Computed values

When Hf(NMe2)4 adsorbed on β-Si3N4(0001) with 6.0 F and 6.0 NH per nm² (coverage 0.67 per nm², intact) is calculated with r²SCAN+rVV10, the shortest nonbonded distance from Hf of the adsorbed species to F of the substrate surface is 3.75 Å and the largest Δd(Hf-N) on adsorption is 0.016 Å.